Simulation summary

## O vacancy in a stack of orthorhombic Hf0.5Zr0.5O2 between W(001) electrodes with 6.0 more O per nm², 8.9 Å from the electrode's outer plane at interface 2, in the orthorhombic Hf0.5Zr0.5O2, at a site bonded to 2 Hf + 1 Zr, 7.5×10¹³ per cm²
HSE results
remark: one site in one model; the charge is unsure
charge state at the electrode Fermi level: 2 e

## zinc-blende AlAs (space group F-43m), vacancy on As's site, charge +3
r²SCAN results
remark: a lower structure may have been missed; this charge state may not be the stable one
d(vac–Al) for the 4 Al atoms closest to the vacancy: 3.05 Å

## gas-phase dissociative ionization e⁻ + Ta(NtBu)(NMe2)3 → Ta(NMe2)3⁺ + NtBu + 2 e⁻
ωB97M-V//ωB97X-D3(BJ) results
remark: not checked against measurements
0 K thermochemical threshold energy: 11.12 eV

## (111)-oriented iridium with a clean surface, etch step SF6(g) → 3 F (each on 1 Ir) + SF3 (near the surface, with no covalent bond to it), where the SF3 is held as a cation (SF6 breaking its S-F bond), 1.02 nm² cell
transition-state theory on r2SCAN+rVV10 results
remark: not checked against measurements; a structure isn't fully relaxed
log10 of the rate of passing over the activation barrier in s⁻¹ per available site, gas reactant at 1 Torr, 25 °C: -4.3
log10 of the rate of passing over the activation barrier in s⁻¹ per available site, gas reactant at 1 Torr, 250 °C: -0.6
log10 of the rate of passing over the activation barrier in s⁻¹ per available site, gas reactant at 1 Torr, 600 °C: 1.6
log10 of the surface reaction rate constant in s⁻¹ at 25 °C, from the adsorbed state: 1.2
log10 of the surface reaction rate constant in s⁻¹ at 250 °C, from the adsorbed state: 6.7
log10 of the surface reaction rate constant in s⁻¹ at 600 °C, from the adsorbed state: 9.8

## amorphous SiO2 network, reaction Si-O + NH3 → Si-NH2 + H-O of one molecule with one Si-O bond, at one 1.63 Å bond picked as typical, with the attacked Si bonded to 4 O, and the leaving O to 2 Si at an angle of 126° to the bond, with the molecule beside it, before it reacts
r2SCAN+rVV10 results
remark: a learned potential made the glass; other bonds change too
Bader charge on the attacked Si atom: 3.26 e
leaving O Bader charge: -1.63 e
Bader charge q of the N from the incoming molecule: -1.34 e
partial charge (Bader) on the transferred H: 0.46 e

## gas-phase reaction Si(CH3)2(N(CH3)2)2 + Si(O)(OSiH3)3 → Si(CH2)(CH3)(N(CH3)2)2 + Si(OH)(OSiH3)3, second reactant: a molecular model of a non-bridging oxygen, which is an Si-O radical; surface modeled: silica
transition-state theory with Eckart tunneling on PBE0-D3(BJ)//ωB97X-D3(BJ) results
remark: not checked against measurements; overstated, as the saddle lies below the reactants
log₁₀ of the second-order rate constant (cm³ molecule⁻¹ s⁻¹) in the infinite-pressure limit at 100 °C: -13.0
log₁₀ of the second-order rate constant (cm³ molecule⁻¹ s⁻¹) in the infinite-pressure limit at 200 °C: -14.0
log₁₀ of the second-order rate constant (cm³ molecule⁻¹ s⁻¹) in the infinite-pressure limit at 300 °C: -14.6
log₁₀ of the second-order rate constant (cm³ molecule⁻¹ s⁻¹) in the infinite-pressure limit at 400 °C: -15.0

## clean GaAs(111)B-2×2, reaction In(CH3)3(g) → In(CH3)2* + CH3* (dissociative adsorption) at two atoms of one trimer (bare As and bare As), 1.66 nm² cell
r2SCAN+rVV10 results
R(In-As) in the transition-state geometry, new bond: 2.86 Å
R(C-As) in the transition-state geometry, new bond: 2.35 Å
R(In-C) in the transition-state geometry, bond broken: 2.55 Å
minimum possible magnitude of the imaginary frequency at the saddle point: 193 cm^-1

## the gas-phase reaction Cu(nacnac)(NMe3) → Cu(nacnac) + NMe3, nacnac: N,N'-dimethyl-2,4-pentanediiminato
a collision-limit estimate on ωB97M(2)//PBE0-D3(BJ) results
remark: not checked against measurements
log10 of an upper bound on the high-pressure rate constant in s⁻¹ at 200 °C: 8.8
log10 of an upper bound on the high-pressure rate constant in s⁻¹ at 300 °C: 10.5
log10 of an upper bound on the high-pressure rate constant in s⁻¹ at 400 °C: 11.7

## amorphous Si4O5N2 network, reaction Si-N + H2O → Si-OH + H-N of one molecule with one Si-N bond, at one 1.76 Å bond picked as typical, with the attacked Si bonded to 3 O and 1 N, and the leaving N to 3 Si at angles of 111° and 119° to the bond, in the product
r2SCAN+rVV10 results
remark: a learned potential made the glass
Bader charge on the attacked Si atom: 3.24 e
leaving N Bader charge: -1.94 e
Bader charge q of the O from the incoming molecule: -1.52 e
partial charge (Bader) on the transferred H: 0.45 e

## a-Si3N4 slab terminated by NH2 (4.3 nm⁻²) and NH (4.3 nm⁻²), reaction N-[C4H8O]* + Hf(OtBu)4 → N-Hf(OtBu)3* + [C4H8O]OtBu* (Hf(OtBu)4 = tetrakis(tert-butoxo)hafnium) at a full inhibitor layer of butanal (bound by butanal → C4H8O*; 0.9 per nm²), 1.16 nm² cell
HSE06-D3(BJ)//r2SCAN+rVV10 results
remark: not checked against measurements; a higher saddle may lie on the way; an unconfirmed saddle; its edge-sharing tetrahedra may be unusually reactive; one patch of a glass that a learned potential made; the slab has a lower form
transition-state level, with the zero of energy at the separated reactants: 1.43 eV

## dissociative electron ionisation of isolated Mo(C6H6)2 (products: Mo(C6H6), C6H6⁺, 2 e⁻)
ωB97M-V//ωB97X-D3(BJ) results
remark: not checked against measurements
0 K thermochemical threshold energy: 12.41 eV

## amorphous indium gallium oxide with an atomic In:Ga ratio of 1:2, O atom (bonded to 2 In and 1 Ga; 3.98 Å from the defect) at interstitial H (charge +1; as a hydroxyl; nearest metals Ga at 2.4 Å, In at 2.5 Å, Ga at 2.6 Å, In at 2.7 Å and Ga at 2.8 Å)
r²SCAN results
remark: not checked against measurements; a learned potential made the glass; without the cell's charged background, about 0.2 eV higher per unit of positive charge; with the core hole its sign may differ
ΔEB(O 1s, initial state) with respect to the pristine-film O average: -0.20 eV
O 1s binding energy shift without final-state effects, relative to the same atom in the absence of the defect: 0.12 eV

## fragmentation of the adsorbed Ru(TMM)(CO)2 complex into surface-bound Ru(CO)2 and TMM species on the ruthenium (10-11) surface, tmm: trimethylenemethane
optB88-vdW//rev-vdW-DF2 results
remark: the same calculation in rev-vdW-DF2 missed its lab check
activation barrier relative to the adsorbed reactant: 0.68 eV

## [SnCl2(OH)2]²⁻ dissolved in water, seesaw, singlet
ωB97M-V/SMD//B3LYP-D4 with no outer waters results
E(HOMO): -7.830 eV
E_LUMO (possibly a diffuse state): 0.908 eV
implicit-solvent free energy of solvation: -769.3 kJ/mol
electric dipole moment μ (centre-of-mass origin): 5.62 D

## amorphous HfO2 surface with an OH density of 6.7 nm⁻², reaction [C5H13O2Si]* + Hf(NEtMe)4 → NEtMe* + [C5H13O2Si]Hf(NEtMe)3* (Hf(NEtMe)4 = tetrakis(ethylmethylamido)hafnium) at a full inhibitor layer of trimethoxy(propyl)silane (bound by Si(nPr)(OMe)3 + H* → SiC5H13O2* + CH4O; 2.5 per nm²), 1.19 nm² cell, gas at 10 Pa
transition-state theory on HSE06-D3(BJ)//r2SCAN+rVV10 results
remark: not checked against measurements; from a constrained structure, not a true saddle; one patch of a glass that a learned potential made; the final products' energy is unknown; with estimated vibrations
log10 of the site-normalised net rate (s⁻¹) at 150 °C, parallel reactions not considered: -31.9
log10 of the site-normalised net rate (s⁻¹) at 250 °C, parallel reactions not considered: -27.2
log10 of the site-normalised net rate (s⁻¹) at 350 °C, parallel reactions not considered: -24.0

## gaseous BCl3(PH3), name: trichloro(phosphine)boron
ωB97M-V//ωB97X-D3(BJ) results
remark: not checked against measurements
vertical ionization potential: 10.44 eV
adiabatic EA: 0.57 eV
anion vertical detachment energy: 1.90 eV

## gaseous GeCl4(C2H4)
PBE0-D3(BJ) results
electric dipole moment: 0.29 D
HOMO eigenvalue: -7.93 eV
calculated ε_LUMO − ε_HOMO: 5.46 eV
zero-point vibrational energy (ZPVE): 151.5 kJ/mol
standard absolute molar entropy, 298 K: 467 J/(mol K)
harmonic wavenumber of the strongest infrared band: 454 cm^-1

## H2O2-mediated Zr–O bond scission in the ZrO2 model cluster ZrF3-OZr(OH)3 in water without cleavage of the etchant's O–O bond, 3 further explicit waters, etchant at 1 mol/L, a path on which the metal first binds the new group
PBE0-D3(BJ)/SMD//B3LYP-D4 results
remark: this method missed its lab check; includes the metal's uptake of water; the metal may hold too few waters; forms with a further bridge, which can be much lower, were left out
reactant-complex free energy at 25 °C, referenced to the free reactants: -52.6 kJ/mol
ΔG‡(TS1) vs. separated reactants (Zr–O formation, 25 °C): -20.3 kJ/mol
Gibbs free energy at 25 °C of intermediate Int1 (after the metal binds a new ligand other than water, before bond cleavage) referenced to the infinitely separated reactants: -45.1 kJ/mol
Gibbs energy ΔG of transition state 2 (transfer of hydrogen) relative to the infinitely separated reactants at 25 °C: -45.1 kJ/mol
ΔG(IM2) relative to isolated reactants (bond unbroken, new metal-bound group other than H₂O, T = 25 °C): -78.6 kJ/mol
Gibbs free energy of the third intermediate (bond intact, new non-water ligand on the metal) relative to the separated reactants at 25 °C: -81.7 kJ/mol

## H-covered silicon (001) surface with 2×1 periodicity, apart from the reaction site, containing one subsurface C atom just under the reaction site, reaction SiHCl3(g) → SiHCl2* + Cl* (dissociative adsorption) at the two atoms of one dimer (bare Si and bare Si), 2.36 nm² cell
transition-state theory on HSE06-D3(BJ)//r2SCAN+rVV10 with a ωB97M-V cluster correction results
remark: r2SCAN+rVV10 missed its lab check on barriers
log10 of the surface reaction rate constant in s⁻¹, starting from the adsorbed state, at 800 °C: 11.0
log10 of the surface reaction rate constant in s⁻¹, starting from the adsorbed state, at 1000 °C: 11.1

## dissociative ionization of gas-phase PtCl3 by electron impact to give PtCl2⁺ + Cl + 2e⁻
PBE0-D3(BJ)//ωB97X-D3(BJ) results
remark: not checked against measurements
0 K thermochemical threshold energy: 12.31 eV

## a-In–Ga–Zn–O with cation ratio In:Ga:Zn = 4:1:1, Zn atom (bonded to 5 O at 2.00 to 2.16 Å), defect-free, quenched sample 3
r²SCAN results
remark: such values missed their lab check; a learned potential made the glass
⁶⁷Zn NMR quadrupolar coupling parameter C_Q: 26.3 MHz
quadrupolar asymmetry: 0.41

## a-InGaZnO4 model prepared by cooling at 3 K/ps, Zn atom (neighbours O at 1.91, 1.93, 2.00 and 2.16 Å; H at 1.67 Å; nearest metal Zn at 2.81 Å; 1.67 Å from the defect) at interstitial H (charge 0; as H on metal; nearest metals Zn at 1.7 Å, Zn at 1.7 Å, Ga at 2.8 Å, In at 3.1 Å and In at 3.2 Å)
LAK on r2SCAN geometries results
remark: a learned potential made the glass; the structure isn't a minimum in HSE06; this form is never the stable one in HSE06
spin-up minus spin-down s-electron count in the atomic PAW sphere: -0.014 electrons
p-projected spin density integrated over the atomic PAW sphere: -0.002 electrons
l = 2 spin population in the atom's PAW augmentation sphere: 0.098 electrons

## amorphous indium gallium oxide with an atomic In:Ga ratio of 1:1, Ga atom (with a share of the trapped electrons; neighbours O at 1.84, 1.94, 2.04 and 2.12 Å; nearest metal In at 2.76 Å; 1.73 Å from the defect) at an O vacancy (charge 0; the missing O was bonded to 3 In and 1 Ga; nearest metals Ga at 1.7 Å, In at 2.0 Å, In at 2.5 Å, In at 2.7 Å and In at 3.2 Å)
r²SCAN results
remark: not checked against measurements; a learned potential made the glass; it may ionize in a larger cell; with the core hole its sign may differ
ΔEB(Ga 1s, initial state) with respect to the pristine-film Ga average: -0.04 eV
Ga 1s binding energy shift without final-state effects, relative to the same atom in the absence of the defect: 0.16 eV

## amorphous Si2N2O slab bearing NH2 (1.7 nm⁻²), OH (3.4 nm⁻²) and NH (3.4 nm⁻²), reaction aniline → NHPh* + H* (by N-H scission, opening one of the surface's Si-N bonds), 1.18 nm² cell, gas at 10 Pa
transition-state theory on r2SCAN+rVV10 results
remark: this method missed its lab check on sticking probabilities; its edge-sharing tetrahedra may be unusually reactive; one patch of a glass that a learned potential made; the slab has a lower form; with estimated vibrations
log10 of the pre-exponential factor for the reaction from the adsorbed state in s⁻¹ at 250 °C: 11.8
log10 of the rate constant from the adsorbed state in s⁻¹ at 250 °C: -3.6